## F on O's site in amorphous In2O3, at an O site originally bonded to In at 2.12 Å, In at 2.15 Å, In at 2.17 Å, In at 2.47 Å, Fermi level at the conduction band minimum, against ½F2 and ½O2
HSE06 (relaxed in HSE06) results
remark: a learned potential made the glass; not checked against measurements; one site in one model; includes a lasting rearrangement of the glass
formation energy (charge +1): -1.77 eV

## Al(CH3)(iPr-amd) adsorbed on Al-terminated Ni2Al3(10-11), iPr-amd: N,N'-diisopropylacetamidinate
rev-vdW-DF2 results
remark: this method missed its lab check
formation energy (against Al(s), CH4(g), NH3(g) and H2(g)): 4.25 eV

## atomic H on AlCl-precovered (4.4 nm⁻²) Al/Co-terminated CoAl(110), supercell area of 0.91 nm²
r2SCAN+rVV10//rev-vdW-DF2 results
remark: the same calculation in rev-vdW-DF2 missed its lab check on clean surfaces; the slab's lower magnetic state isn't used
formation energy (against H2(g)): -0.79 eV
change in adsorption energy from the clean surface (positive if weaker): 0.07 eV

## Ge vacancy near the GeO2/Ge(001) interface, 0.9 Å into the Ge from interface 1, at a site bonded to 2 Ge + 2 O, Fermi level at the VBM of Ge, against Ge
HISS results
remark: one site in one model; the defect moves or rebonds away from this site; not converged with the cell's size; not checked against measurements
formation energy (charge -4): 6.03 eV

## substitutional C on the Si site near the interface of SiO2 on the polar faces of 4H-SiC, model 3, 0.8 Å into the 4H-SiC from interface 1, the Si face, (0001), of 4H-SiC against SiO2, at a site bonded to 3 C + 1 O, Fermi level at the VBM of 4H-SiC, against graphite and Si
HISS results
remark: one site in one model; its rebonding leaves an atom further out short of a bond; not checked against measurements
formation energy (charge +2): 4.84 eV

## Al(CH3)2 adsorbed on Al-terminated RuAl(100) precovered with 6.5 CH3 per nm², 1.07 nm² cell
rev-vdW-DF2 results
remark: this method missed its lab check on clean surfaces; the layer rearranges into a higher form than its reference, and a lower one may exist; an adsorbed state may be short-lived
formation energy (against Al(s), CH4(g) and H2(g)): 1.48 eV
change in adsorption energy from the clean surface (positive if weaker): 0.64 eV

## O at an interstitial site in amorphous In-Ga-Zn oxide (In:Ga:Zn = 2:3:1 at. ratio), site that relaxes to a peroxide ion in charge state 0, with one O bonded to Ga at 1.90 Å and In at 2.16 Å and the second O to Ga at 1.94 Å and Zn at 2.18 Å, E_F = E_CBM, μ referenced to ½O2
HSE06 (relaxed in HSE06) results
remark: a learned potential made the glass; not checked against measurements, and a related check on crystals missed; one site in one model
formation energy (charge 0): 0.93 eV

## substitutional silicon (Si_Al) near the interface in an amorphous Al2O3-on-SiO2 stack, both layers amorphous, 1.7 Å into the amorphous Al2O3 from interface 2, at a site bonded to 4 O, Fermi level at the VBM of amorphous Al2O3, against Si and fcc Al
HISS results
remark: one site in one model; includes a wider rearrangement of the stack; not converged with the cell's size; an unsure charge correction; a hybrid's energy for a metal is a doubtful reference; not checked against measurements
formation energy (charge -1): 7.74 eV

## H* on Ir(211) with 3.7 pre-adsorbed Si* per nm², supercell area of 1.09 nm²
RPBE//rev-vdW-DF2 results
remark: the same calculation in rev-vdW-DF2 missed its lab check on clean surfaces
formation energy (against H2(g)): -0.58 eV
change in adsorption energy from the clean surface (positive if weaker): 0.07 eV

## O_i near the a-Hf0.5Zr0.5O2/a-SiO2 interface, 4.0 Å into the amorphous Hf0.5Zr0.5O2 from interface 1, bonded to 3 Hf + 1 O at charge +2, bonded to 1 Hf + 1 Si at charge -2, Fermi level at the VBM of amorphous Hf0.5Zr0.5O2, against O2 molecules
HISS results
remark: one site in one model; the defect moves or rebonds away from this site; not checked against measurements
formation energy (charge 0): 1.03 eV

## O vacancy near the amorphous ZrO2/amorphous SiO2 interface, 4.0 Å into a-ZrO2 from interface 2, 3 Zr neighbors, E_F = E_VBM(a-ZrO2), O2 molecule reference
HISS results
remark: one site in one model; a nearby site is lower; a lower state of another sort isn't counted; a lower structure may be missing; not checked against measurements
formation energy (charge +2): -1.23 eV

## SiH2CH3 on PtSi(011) (axes b < a < c), Si termination, precovered with 6.3 Cl per nm², supercell area of 1.58 nm²
optB88-vdW//rev-vdW-DF2 results
remark: the same calculation in rev-vdW-DF2 missed its lab check on clean surfaces; the surface itself rearranges
formation energy (against CH4(g), SiH4(g) and H2(g)): -0.01 eV
change in adsorption energy from the clean surface (positive if weaker): 0.79 eV

## CH2OH adsorbed on Ru(0001) precovered with 1.9 chd per nm², 1.59 nm² cell, chd: 1,3-cyclohexadiene
rev-vdW-DF2 results
remark: this method missed its lab check on clean surfaces
formation energy (against CH4(g), H2O(g) and H2(g)): 0.95 eV

## substitutional aluminum (Al_Ga) near the interface in an amorphous Al2O3-on-InGaZnO4 stack, both layers amorphous, 4.0 Å into the amorphous InGaZnO4 from interface 1, at a site bonded to 4 O, Fermi level at the VBM of amorphous InGaZnO4, against fcc Al and α-Ga
HISS results
remark: one site in one model; a hybrid's energy for a metal is a doubtful reference; not checked against measurements
formation energy (charge 0): -2.87 eV

## a W vacancy near the interface of amorphous HfO2 on monolayer WS2, 3.1 Å into the monolayer WS2 from interface 2, at a site bonded to 6 S, Fermi level at the VBM of monolayer WS2, against bcc W
r2SCAN+rVV10 results
remark: one site in one model; the carrier is trapped on other atoms nearby; not checked against measurements
formation energy (charge -1): 7.41 eV
formation energy (charge -2): 8.47 eV
formation energy (charge -3): 10.04 eV

## atomic H adsorbed on Al-terminated Al3Ta(110) precovered with 6.5 I per nm², 1.4 nm² cell
r2SCAN+rVV10//rev-vdW-DF2 results
remark: the same calculation in rev-vdW-DF2 missed its lab check on clean surfaces; the surface itself rearranges; the layer rearranges into a lower form than its reference
formation energy (against H2(g)): -0.24 eV
change in adsorption energy from the clean surface (positive if weaker): -0.29 eV